Computed values

Calculations on Be2YNbSi2 in P-3m1, no. 164 with DFT-PBE yield an E_f of -0.56 eV per atom.